First-principles data

r2SCAN+rVV10 predicts that monoclinic CeP2Rb2S7 (C2) has a net magnetization of 0.08 μ_B/atom.